In the lab, unstrained CdS (P63mc) shows a band gap of 2.42 eV (bulk). PBEsol+D3 gives rock-salt CdS (space group Fm-3m) (-1% uniaxial strain along [111]) (remark: doubtful: the gap is so narrow that the bands may be crossed or inverted) a computed lowest direct bandgap of 1.988 eV.